Simulation summary

## AgAs3 in R-3m
r2SCAN+rVV10 results
modulus of rigidity (G): 37 GPa
elastic modulus: 98 GPa

## CaNiIn2 in Cmcm
r²SCAN results
modulus of rigidity (G): 34 GPa
elastic modulus: 87 GPa

## monoclinic MnSn(PO$_{4}$)$_{2}$ in P2$_{1}$/m
r2SCAN+U results
modulus of rigidity (G): 38 GPa
elastic modulus: 89 GPa

## tetragonal CdBeS$_{2}$ in I$\bar{4}$2d
r2SCAN+rVV10 results
modulus of rigidity (G): 35 GPa
elastic modulus: 91 GPa